We ran PBEsol on BaAg2SnSe3Te in P1, no. 1 ((001) biaxial strain, ε = -3%) and found that its E_strain is 7.793 meV atom⁻¹ and its avg. in-plane stress (+ = tension) is -1.464 GPa. We ran r²SCAN on CaSiP2O8 in C2/c, no. 15 (uniaxially strained by -3.6% along [001], zero transverse strain) and found that its E_strain is 9.530 meV atom⁻¹ and its uniaxial stress σ (positive in tension) is -7.190 GPa. When cadmium mercury sulfide (CdHg3S4) in R3m, no. 160 (under uniaxial strain of +0.8% in the [1-100] direction) is calculated with Stillinger-Weber (force field), the E_strain is 0.389 meV atom⁻¹ and the uniaxial stress σ (positive in tension) is 0.611 GPa. We ran PET-OMat-S (machine-learned potential) on ruthenium boride (Ru2B3) in P63/mmc, no. 194 (under +2.25% shear between [11-20] and [0001]) and found that its E_strain is 2.935 meV atom⁻¹ and its shearing stress is 4.360 GPa. When tin tungsten oxide (SnWO5) in C2, no. 5 (under uniaxial strain of +1% in the [010] direction) is calculated with MACE-MPA-0 (machine-learned potential), the E_strain is 0.528 meV atom⁻¹ and the uniaxial stress σ (positive in tension) is 1.329 GPa. When intermetallic TiAu4 in Pnma, no. 62 ((001) biaxial strain, ε = -0.75%) is calculated with EAM (force field), the E_strain is 0.856 meV atom⁻¹ and the avg. in-plane stress (+ = tension) is -1.022 GPa. When Ca4H6BrCl in C2/m, no. 12 (uniaxially strained by +3% along [010], zero transverse strain) is calculated with SevenNet-0 (machine-learned potential), the E_strain is 2.904 meV atom⁻¹ and the uniaxial stress σ (positive in tension) is 1.991 GPa. When In2HfBr2I4 in C2/m, no. 12 (ε_biax = +3% in the (100) plane, all other strains zero) is calculated with PBEsol, the E_strain is 5.836 meV atom⁻¹ and the avg. in-plane stress (+ = tension) is 0.790 GPa. We ran MACE-MPA-0 (machine-learned potential) on chalcopyrite CuAlS2 in I-42d (+1% biaxial strain in the (110) plane) and found that its E_strain is 1.647 meV atom⁻¹ and its avg. in-plane stress (+ = tension) is 1.395 GPa. We ran PET-OMAD-S (machine-learned potential) on intermetallic CoCuAl2 in I4/mmm, no. 139 (under uniaxial strain of -2% in the [110] direction) and found that its E_strain is 1.403 meV atom⁻¹ and its uniaxial stress σ (positive in tension) is -1.943 GPa. We ran PET-OMat-S (machine-learned potential) on intermetallic TiMoCo3Pt3 in P-4m2, no. 115 (ε_biax = -2.25% in the (001) plane, all other strains zero) and found that its E_strain is 21.16 meV atom⁻¹ and its avg. in-plane stress (+ = tension) is -11.59 GPa. We ran EAM (force field) on intermetallic Pt4NiCu3 in P4/mmm, no. 123 (under uniaxial strain of +1.5% in the [100] direction) and found that its E_strain is 0.875 meV atom⁻¹ and its uniaxial stress σ (positive in tension) is 1.518 GPa. When Pb4SSe2Te in F222, no. 22 ((110) biaxial strain, ε = -1.5%) is calculated with r²SCAN, the E_strain is 4.222 meV atom⁻¹ and the avg. in-plane stress (+ = tension) is -1.505 GPa. We ran PBEsol on triclinic magnesium pyrovanadate (under uniaxial strain of +1% in the [010] direction) and found that its E_strain is 0.385 meV atom⁻¹ and its uniaxial stress σ (positive in tension) is 1.003 GPa. When La2WO6 in Pmn21 (-0.75% biaxial strain in the (001) plane) is calculated with MACE-MPA-0 (machine-learned potential), the E_strain is 1.105 meV atom⁻¹ and the avg. in-plane stress (+ = tension) is -1.525 GPa. When AgF2H in R-3m, no. 166 ((0001) biaxial strain, ε = +1%) is calculated with LDA, the E_strain is 0.206 meV atom⁻¹ and the avg. in-plane stress (+ = tension) is 0.290 GPa.